* CsRbLi2Hg2Se4 (Cmm2, No. 35), on the lattice of CsRbLi2Hg2Te4: GGA-PBEsol mean electronic relative permittivity 4.439, long-wavelength refractive index (mean over directions) 2.107
* InPS3 (Immm, No. 71): GGA-PBEsol mean electronic relative permittivity 8.417, long-wavelength refractive index (mean over directions) 2.901
* AuGaSiSe4 (I-4, No. 82): GGA-PBEsol (remark: doubtful) mean electronic relative permittivity 9.580, long-wavelength refractive index (mean over directions) 3.095
* Al3GaO4 (P1, No. 1), -2.4% uniaxial strain along [001]: r2SCAN+D3(BJ) mean electronic relative permittivity 3.869, long-wavelength refractive index (mean over directions) 1.967
* Na2CdGeSe4 (I-4): GGA-PBEsol mean electronic relative permittivity 5.579, long-wavelength refractive index (mean over directions) 2.362, birefringence (extraordinary less ordinary index) 0.027
* CsBrF2 (Pnnm): r²SCAN mean electronic relative permittivity 2.274, long-wavelength refractive index (mean over directions) 1.508
* CaSnTe2 (R-3m): GGA-PBEsol (remark: doubtful) mean electronic relative permittivity 12.53, long-wavelength refractive index (mean over directions) 3.540
* LiTiPdIn (F-43m, No. 216): GGA-PBEsol (remark: doubtful) mean electronic relative permittivity 24.97, mean lattice thermal conductivity at 300 K 9.635 W/(m K), mean lattice thermal conductivity at 300 K with a single isotope of each element 9.869 W/(m K), long-wavelength refractive index (mean over directions) 4.997
* LiTiNO (Pmmn): DFT-LDA (remark: doubtful) mean electronic relative permittivity 9.288, long-wavelength refractive index (mean over directions) 3.048
* CsBe4P2As (P4/mmm, No. 123): GGA-PBEsol (remark: doubtful) mean electronic relative permittivity 8.527, mean lattice thermal conductivity at 300 K 7.140 W/(m K), lattice thermal conductivity across the c axis at 300 K 9.366 W/(m K), lattice thermal conductivity along the c axis at 300 K 2.689 W/(m K), mean lattice thermal conductivity at 300 K with a single isotope of each element 7.140 W/(m K), long-wavelength refractive index (mean over directions) 2.920
* Mg2Zn2S2SeTe (Pm, No. 6): GGA-PBEsol mean electronic relative permittivity 5.824, long-wavelength refractive index (mean over directions) 2.413
* MgAg2SiSe4 (I-4, No. 82): GGA-PBEsol (remark: doubtful) mean electronic relative permittivity 7.529, long-wavelength refractive index (mean over directions) 2.744
* CsRbHgGeSe4 (I222, No. 23): r²SCAN mean electronic relative permittivity 5.140, long-wavelength refractive index (mean over directions) 2.267
* Ag3AuSe2 (R32): GGA-PBEsol (remark: doubtful) mean electronic relative permittivity 11.33, long-wavelength refractive index (mean over directions) 3.366
* B3 magnesium telluride, +6.75% shear strain between [001] and [110]: DFT-LDA mean electronic relative permittivity 5.694, long-wavelength refractive index (mean over directions) 2.386
* Li2SnGeSe3S (Cm): GGA-PBEsol mean electronic relative permittivity 9.388, long-wavelength refractive index (mean over directions) 3.064
* LuScS2F2 (Imma): GGA-PBEsol (remark: doubtful) mean electronic relative permittivity 7.491, long-wavelength refractive index (mean over directions) 2.737
* KAgCdSeS (P-1, No. 2): GGA-PBEsol mean electronic relative permittivity 5.348, long-wavelength refractive index (mean over directions) 2.313
* KNa2Au3C6 (C2/m, No. 12): r²SCAN mean electronic relative permittivity 4.367, long-wavelength refractive index (mean over directions) 2.090
* Cs2RbTlCl4 (I4/mmm, No. 139): r²SCAN mean electronic relative permittivity 2.641, long-wavelength refractive index (mean over directions) 1.625, birefringence (extraordinary less ordinary index) -0.010
* BaPbZr2O6 (Imm2, No. 44): HLE16 mean electronic relative permittivity 4.745, long-wavelength refractive index (mean over directions) 2.178
* CdSnGeZnS4 (Pm, No. 6): r²SCAN (remark: doubtful) mean electronic relative permittivity 8.135, long-wavelength refractive index (mean over directions) 2.852
* Sr2YAgS4 (P2/m, No. 10): r²SCAN mean electronic relative permittivity 5.399, long-wavelength refractive index (mean over directions) 2.324
* Cs2NaTaTe2Se2 (C2, No. 5): r²SCAN mean electronic relative permittivity 4.256, long-wavelength refractive index (mean over directions) 2.063
* RbAuS2O8 (P-1, No. 2): GGA-PBEsol mean electronic relative permittivity 3.178, long-wavelength refractive index (mean over directions) 1.783
* MgGaScSe2Te2 (C2, No. 5): GGA-PBEsol (remark: doubtful) mean electronic relative permittivity 7.654, long-wavelength refractive index (mean over directions) 2.767
* Tl2HSBr (P21/m, No. 11): GGA-PBEsol mean electronic relative permittivity 7.139, long-wavelength refractive index (mean over directions) 2.672
* SrCaHgF6 (Imm2): r²SCAN mean electronic relative permittivity 2.510, long-wavelength refractive index (mean over directions) 1.585
* Cs5CuO2Te (P4/mmm, No. 123), at 1.5 GPa: r²SCAN (remark: doubtful) mean electronic relative permittivity 3.614, long-wavelength refractive index (mean over directions) 1.901
* Hf2SnPtS8 (C2/m, No. 12): GGA-PBEsol (remark: doubtful) mean electronic relative permittivity 10.04, long-wavelength refractive index (mean over directions) 3.169
* Mg6HfO8 (Fm-3m, No. 225): GGA-PBEsol mean electronic relative permittivity 3.409, long-wavelength refractive index (mean over directions) 1.846, birefringence (extraordinary less ordinary index) 0.000
* CaHgBr2 (R-3m, No. 166), on the lattice of CaHgI2: r²SCAN mean electronic relative permittivity 2.794, long-wavelength refractive index (mean over directions) 1.672, birefringence (extraordinary less ordinary index) -0.083